an added fluorine atom in amorphous W$_{2}$N (results from individual cells averaged) was studied in r2SCAN (remark: not checked against measurements; a cell of the glass isn't fully settled; leaves out a cell with no converged saddle; a learned potential made the glass), where its zero-point correction to the activation energy of permeation (from F2 gas) equals 0.02 eV. Within r2SCAN, an added hydrogen atom in amorphous Ti$_{35}$Al$_{15}$N$_{50}$ (results from individual cells averaged) (remark: not checked against measurements; one hop may have a higher saddle; a learned potential made the glass) is found to have a zero-point correction to the activation energy of permeation (from H2 gas) of 0.04 eV and a zero-point correction to the activation energy of diffusion of -0.05 eV. Within r2SCAN, an added fluorine atom in amorphous Ti$_{35}$Al$_{15}$N$_{50}$ (results from individual cells averaged) (remark: not checked against measurements; the glass itself settled at a saddle, which makes this unsure; a learned potential made the glass) is found to have a zero-point correction to the activation energy of permeation (from F2 gas) of 0.02 eV. Within r2SCAN, an added fluorine atom in amorphous Ta$_{2}$N (results from individual cells averaged) (remark: not checked against measurements; a cell of the glass isn't fully settled; a learned potential made the glass) is found to have a zero-point correction to the activation energy of permeation (from F2 gas) of 0.02 eV. an added oxygen atom in amorphous TiN (results from individual cells averaged) was studied in r2SCAN (remark: not checked against measurements; leaves out a cell with no converged saddle; a learned potential made the glass), where its zero-point correction to the activation energy of permeation (from triplet O2 gas) equals 0.03 eV.